Calculated properties

[HSE06 on r²SCAN+rVV10 geometries] perovskite (BaTiO3)_8 containing 1 Ba-site Na and 1 Ti-site Nb, single SQS, zero stress, space group R3m (remark: not checked against measurements): calculated electronic band gap = 3.6 eV
[PBEsol on rescaled r²SCAN geometries] tantalum(III) nitride (TaN) in P-62m, No. 189, bound S–vacancy pair, with the vacancy on the Ta site,, lowest in energy of the symmetry-distinct Ta sites (remark: not checked against measurements; the small cell strains the interstitial, raising its energy; includes the vacancy's move to another kind of site): common logarithm of the vacancy content per matrix atom that puts half of the S in S–vacancy complexes at 100 °C = -36.5, common logarithm of the vacancy content per matrix atom that puts half of the S in S–vacancy complexes at 400 °C = -20.4, common logarithm of the vacancy content per matrix atom that puts half of the S in S–vacancy complexes at 800 °C = -13.0
[DD-RSH-CAM] zinc-blende ZnS in F-43m, Sn on Zn's site (remark: a charge may not be stable): ZPL for capture of a valence-band hole (initial charge state +1) = 2.14 eV, Franck–Condon shift for hole capture at charge +1 = 0.71 eV, average phonon energy ⟨ħω⟩ for hole trapping at a defect of charge +1 = 37 meV, lower-bound Huang-Rhys factor for capture of a hole by the defect with charge +1 = 19.1, classical hole capture barrier (q = +1) = 0.73 eV, free-to-bound emission peak (radiative hole capture, initial q = +1) = 1.44 eV
[ωB97M-V//r²SCAN+rVV10] amorphous Al2O3 with 7.2 OH per nm², reaction O-H* + TiCl4 → O-TiCl3* + HCl (first ligand exchange), 1.11 nm² cell (remark: r2SCAN+rVV10 missed its lab check on barriers; a lower path may exist; one patch of a glass that a learned potential made; other bonds change too): activation energy from the adsorbed state = 0.84 eV, ETS relative to separated reactants = -0.86 eV, reverse barrier height with respect to the products in their adsorbed state = 0.44 eV, Ea,overall incl. desorption (largest energy increase from any state to a later one) = 0.84 eV
[a mean-field microkinetic model on r²SCAN+rVV10//rev-vdW-DF2 (worse than guessing on published processes)] thermal ALD of Ir on Ir(211) from Ir(CH2CHCHCH2)Cp, then O2, then H2, doses: 10 Pa for 2 s then 100 Pa for 10 s then 100 Pa for 10 s, with 5 s purges (remark: this model missed its lab check; every site acts as a step edge in the model; the precursor already loosens a ligand as it lands; the model has no sink for the precursor's carbon, so any that stays limits growth; self-limited growth): net Ir growth per cycle at 300 °C = 3.8 atoms/nm², net Ir growth per cycle at 400 °C = 4.4 atoms/nm²
[DFT (r2SCAN)] O vacancy with added H and F near the interface of amorphous Al2O3 on β-Ga2O3(-201), in the amorphous Al2O3, 1.1 Å away from interface 1 (remark: one site in one model; shallow levels aren't counted; its depth differs with its charge): stable charge across the gap of β-Ga2O3 = 2 e
[rev-vdW-DF2] α-cristobalite SiO2(101) slab bearing 4.9 single silanols (≡Si-OH) per square nanometer of surface, band of the rock of CH3 bonded to Si (mixed with the antisymmetric Si-C stretch of CH3 bonded to Si; the 2nd highest in wavenumber of 3 such; 2 modes per cell) at the reacting site before the step O-SiMe3* + Sn(NMe2)4 → O-Sn(NMe2)3* + SiMe3(NMe2) (earlier: SiMe3(NMe2) binds at O-H and loses NMe2 as HNMe2), cell area 1.6 nm² (remark: not checked against measurements): per-cell infrared absorption intensity for light polarized normal to the surface = 0.3 km/mol
[HISS + one-dimensional multiphonon theory with HSE06 coupling] monoclinic ZrO2 in P21/c, Mn on Zr's site, net spin 4 μB at charge -1 and 5 μB at charge -2 (remark: such values missed their lab check badly, and real capture can be far faster): electron capture cross section by direct multiphonon emission at room temperature for the defect in charge state -1 = 4.6e-20 cm²
[DFT (r2SCAN)] c-elemental silicon, C–Te defect pair (C_i–Te_Si), total magnetization (μB): 0 for q = +2, 1 for q = +1 (remark: the carrier changes its orbital on the way; such barriers missed their lab check, and real ones can be far lower): classical activation energy for hole capture at charge +1, from the CC diagram = 0.34 eV, ΔEb for h⁺ capture (Marcus), initial charge state +1 = 0.06 eV
[r²SCAN on HSE06 geometries] monoclinic HfO2 in P21/c, Ir on Hf's site, charge 0, spin 1/2, about C1 symmetry, nucleus: Hf with 7 O at 2.04 to 2.22 Å, 3.18 Å from the atom with the most spin: spin density integrated over the atom's Voronoi cell = 0.002 electrons
[HSE06 on r²SCAN geometries] non-crystalline In–Ga–Zn oxide with [In]:[Ga]:[Zn] = 1:1:2, O atom (bonded to 2 In and 1 Zn; 3.62 Å from the defect) at an O vacancy (charge 0; the missing O was bonded to 1 In and 2 Zn; nearest metals Zn at 1.6 Å, Zn at 1.6 Å, In at 2.1 Å, Zn at 2.8 Å and In at 3.0 Å) (remark: such values missed their lab check; a learned potential made the glass): ¹⁷O C_Q = 3.75 MHz
[ωB97M-V/C-PCM//B3LYP-D4] aqueous-phase Ge-O bond scission by HF in the SiGe oxide model cluster Ge(OH)3-OSiH3, 1 extra explicit H2O, 1 M etchant, associative mechanism (remark: this method missed its lab check): G(reactant complex) − G(separated reactants) at 25 °C = 27.6 kJ mol⁻¹, G_rel of the 1st TS (Ge–F formation with 2-fold H transfer, 25 °C, separated reactants as reference) = 44.8 kJ mol⁻¹, ΔG‡ of TS2 (2 H transfers) measured from the separated reactants at 25 °C = 41.7 kJ mol⁻¹, relative free energy at 25 °C of the adduct formed as the second intermediate, with the sum of the isolated reactants set to zero = 16.4 kJ mol⁻¹, ΔG(TS3, Ge–O cleavage) vs. separated reactants at 25 °C = 21.7 kJ mol⁻¹, relative free energy of the product complex (PC) at 25 °C, with the sum of the isolated reactants set to zero = 20.9 kJ mol⁻¹
[r²SCAN with half a core hole] InGaZnO4 (amorphous, quench rate = 3 K/ps), O atom (neighbours Zn at 2.03 Å (which has 5 O), In at 2.11 Å (5 O), In at 2.19 Å (6 O), Zn at 2.21 Å (5 O)), defect-free quenched configuration #5, spectral broadening 1 eV, measured ZnO peak used as the energy calibration standard (remark: such values missed their lab check; a learned potential made the glass): O K-edge absorption onset at a cross section of 0.25 Mb = 531.07 eV, E_centroid (O K-edge XAS, 528–548 eV) = 538.48 eV, position of the 1st of 3 absorption peaks at the O K edge = 533.1 eV, O K-edge absorption peak energy (2nd of 3 peaks) = 539.9 eV, oxygen K-edge NEXAFS peak position (3rd peak out of 3) = 546.3 eV
[DFT (r2SCAN)] hexagonal gallium mononitride, F–B defect pair (F_i–B_Ga), charge 0, C1 but nearly Cs symmetry, local vibrational mode: the 2nd highest of 7: harmonic frequency = 818 cm⁻¹, harmonic vibrational frequency with the defect's ¹¹B replaced by ¹⁰B = 821 cm⁻¹
[DFT (r2SCAN)] Sb on Ru's site in amorphous Ru72B28, mean over sites (remark: a learned potential made the glass): QB(Sb) = 0.54 e, Bader volume of Sb = 15.6 Å3, μ(Sb) = 0 μB, shortest interatomic distance from Sb = 2.52 angstrom
[ωB97M-V/SMD//B3LYP-D4 with 12 explicit outer waters and a learned potential's vibrations] aqueous conversion of [AgBr(H2O)3] (tetrahedral, singlet) to [AgBr(H2O)2] (T-shaped, singlet), atom balance closed with H2O(liq) (remark: not checked against measurements; unsure by about 10 kJ/mol): standard free energy change ΔG° at 25 °C = 5.0 kJ mol⁻¹
[PBE0-D3(BJ) on r²SCAN+rVV10 geometries] hydrogenated amorphous carbon (a-C:H) with 36% H (modelled as C96H54), reaction C=C + NH3 → C(NH2)-CH of one molecule with one C=C bond, at one 1.35 Å bond picked for a low transition state and for a low product, with the attacked C bonded to 1 H and 2 C, and the double bond's other C to 1 H and 2 C at angles of 118° and 126° to the bond (remark: barely checked against measurements; the glass is a bond-switching model; probably about 0.2 eV too low, to judge by coupled cluster on molecules): TS energy (relative to the isolated molecule and bare glass) = 1.65 eV, energy barrier relative to the most stable pre-reaction complex at the bond = 2.06 eV
[binary-encounter-Bethe (BEB) theory on G0W0 levels//ωB97X-D3(BJ)] gaseous SbCl2(NCO), name: dichloro(isocyanato)antimony (remark: not checked against measurements): rate coefficient for ionization by electron impact (Maxwell–Boltzmann distribution, k_BT_e = 2 eV) = 2.6e-16 m³/s, rate coefficient for ionization by electron impact (Maxwell–Boltzmann distribution, k_BT_e = 3 eV) = 2.6e-15 m³/s, rate coefficient for ionization by electron impact (Maxwell–Boltzmann distribution, k_BT_e = 5 eV) = 1.9e-14 m³/s, rate coefficient for ionization by electron impact (Maxwell–Boltzmann distribution, k_BT_e = 10 eV) = 1e-13 m³/s
[harmonic transition-state theory on optB88-vdW//rev-vdW-DF2] the reaction MoCl4* + Si* → MoCl3* + SiCl* on Mo/Si-terminated tetragonal MoSi2(110) (remark: the same calculation in rev-vdW-DF2 missed its lab check on barriers): log10 of the forward rate constant in s⁻¹ at 200 °C, per site at unit coverages = 1.3, log10 of the forward rate constant in s⁻¹ at 300 °C, per site at unit coverages = 3.4, log10 of the forward rate constant in s⁻¹ at 400 °C, per site at unit coverages = 4.9, log₁₀(k_−1/s⁻¹), reverse step, per site with θ = 1 for each reacting adsorbate, T = 300 °C = 9.0
[DFT (r2SCAN)] amorphous In-Zn oxide (In:Zn = 1:1), O atom (bonded to 1 In and 2 Zn; 2.90 Å from the defect) at an O vacancy (charge +2; the missing O was bonded to 4 In; nearest metals In at 1.7 Å, In at 2.5 Å, In at 2.7 Å, In at 2.7 Å and Zn at 3.5 Å) (remark: not checked against measurements; a learned potential made the glass; the structure isn't a minimum in HSE06; without the cell's charged background, about 0.2 eV higher per unit of positive charge; with the core hole its sign may differ): O 1s XPS binding energy shift (initial-state approximation) referenced to the mean of all O sites in the defect-free film = -0.11 eV, O 1s binding energy shift without final-state effects, relative to the same atom in the absence of the defect = -0.05 eV
[PBEsol on r²SCAN geometries] an extra Ti atom in amorphous AlN, mean over cells' lowest sites (remark: not checked against measurements; a learned potential made the glass; an electronic state is unsure): double donor level (2+/1+) above Ev = 1.18 eV
[r²SCAN+rVV10] B3 (zinc blende) Al0.75Sc0.25N with 4.17% of the anion sites substituted by P, fully relaxed Al36Sc12P2N46 supercell, one special quasi-random structure: average Bader charge per Al atom = 2.47 e, average Bader charge per Sc atom = 1.88 e, average Bader charge per N atom = -2.33 e, average Bader charge per P atom = -2.34 e
[HSE06 on r²SCAN geometries] amorphous Ga-Zn oxide (Ga:Zn = 1:5), O atom (bonded to 1 Ga and 2 Zn; 3.19 Å from the defect) at an O vacancy (charge 0; the missing O was bonded to 1 Ga and 3 Zn; nearest metals Zn at 1.6 Å, Ga at 1.6 Å, Zn at 2.4 Å, Zn at 2.4 Å and Ga at 3.2 Å) (remark: such values missed their lab check; a learned potential made the glass): ¹⁷O C_Q = 4.27 MHz
[optB88-vdW//rev-vdW-DF2] reaction Hhfac* → hfac* + H* on Al/Cu-terminated η2-CuAl(001) (axes b < c < a), Hhfac: hexafluoroacetylacetone (enol), hfac: hexafluoroacetylacetonate (remark: the same calculation in rev-vdW-DF2 missed its lab check; the surface itself rearranges): reaction barrier measured from the adsorbed reactant = 0.64 eV, transition-state energy referenced to the vapor-phase reactant = -2.57 eV
[LAK on r²SCAN geometries] a-GaZnO (Ga:Zn = 1:1), O atom (bonded to 2 Ga and 1 Zn; 3.74 Å from the defect) at interstitial H (charge -1; as a hydroxyl; nearest metals Zn at 2.4 Å, Zn at 2.4 Å, Zn at 2.6 Å, Zn at 2.7 Å and Zn at 3.2 Å) (remark: such values missed their lab check; a learned potential made the glass; metals trap two of the electrons; includes a lasting rearrangement of the glass): ¹⁷O C_Q = 4.59 MHz
[r²SCAN+rVV10] 2-atom Re cluster on bare W-terminated WC(0001), energetically preferred flat adsorption geometry: r_min(Re-Re) within the cluster = 2.85 angstrom, shortest distance to a surface W atom = 2.45 angstrom, sum of the Bader charges of the cluster atoms = -1.02 e, ms of the cluster (Hirshfeld, net) = 0.8 μB, cluster/support interaction energy with the isolated cluster kept at its adsorbed geometry (positive for attraction) = 11.35 eV
[DFT (r2SCAN)] non-polar orthorhombic (Pbcn) Hf0.5Zr0.5O2 with Se on 1.56% of the anion sites, fully relaxed Hf16Zr16O63Se supercell, one special quasi-random structure (remark: not checked against measurements): relative energy with respect to the ferroelectric Pca2_1 phase = 21.0 meV per formula unit
[DFT (r2SCAN)] a-GaZnO (Ga:Zn = 5:1), Zn atom (bonded to 5 O; 3.69 Å from the defect) at interstitial H (charge -1; as H on metal; nearest metals Zn at 1.6 Å, Ga at 1.7 Å, Ga at 3.0 Å, Ga at 3.1 Å and Ga at 3.6 Å) (remark: not checked against measurements; a learned potential made the glass; usually not the lowest form at this charge; without the cell's charged background, about 0.2 eV higher per unit of positive charge; with the core hole its sign may differ): Zn 1s XPS binding energy shift (initial-state approximation) referenced to the mean of all Zn sites in the defect-free film = -0.09 eV, Zn 1s binding energy shift without final-state effects, relative to the same atom in the absence of the defect = -0.08 eV
[ωB97M-V//ωB97X-D3(BJ)] gas-phase reaction SiH2I2 + CH3CH2OH → SiH2IOCH2CH3 + HI: ΔrH(298 K) = -32.1 kJ mol⁻¹, Gibbs free energy of reaction at 100 °C and 1 bar = -27.0 kJ mol⁻¹, Gibbs free energy of reaction at 200 °C and 1 bar = -25.2 kJ mol⁻¹, Gibbs free energy of reaction at 300 °C and 1 bar = -23.4 kJ mol⁻¹, Gibbs free energy of reaction at 400 °C and 1 bar = -21.7 kJ mol⁻¹
[PBEsol ΔSCF on r²SCAN geometries] metal-insulator-metal stack (monoclinic HfO2(001), TaN(001) electrodes), Ta atom (bonded to 5 N at 2.06 to 2.38 Å; 2.1 Å from the defect's centre; in the electrode's outer plane) at an O vacancy (1.9 Å into the monoclinic HfO2(001) from the electrode's outer plane) in a stack (remark: atoms' shifts narrowly missed their lab check; one small model of the interface; the stack has a lower, rebuilt form; atoms move off their sites): shift in Ta 4f core-electron binding energy (CEBE) on going from TaF5 gas (vacuum-level zero) to the solid (Fermi-level zero) = -11.58 eV, Ta 4f core-level shift (CLS) referenced to the mean binding energy within the electrode in the absence of the defect = -0.07 eV, initial-state part of ΔEB(Ta 4f) w.r.t. the mean EB of interior electrode sites with the defect absent = -0.11 eV, ΔEB(Ta 4f), final-state component, with zero at the mean line inside the electrode of the defect-free stack = 0.04 eV
[optB86b-vdW] antiparallel two-layer stack with HfS2 below, MgCl2 above and atomic planes ordered AbC BaC from the bottom up, site order bottom to top, uppercase = anion, coherently strained layers (remark: not checked against measurements): valence-band maximum (VBM) vs. vacuum above the slab = -6.411 eV, E_CBM − E_vac (top side) = -5.220 eV
[ωB97M-V/SMD//B3LYP-D4] the first intermediate in the aqueous cleavage of the Si-Si bond of Si(OH)3-Si(SiH3)2GeH3 (a cluster model of SiGe) by water, 3 further explicit waters, in pure water, associative path; at this point: adduct: Si–Si(leaving group) Wiberg bond index = 0.83, IAO charge on the central Si atom = 1.57 e, intrinsic atomic orbital (IAO) charge of the departing silicon = -0.25 e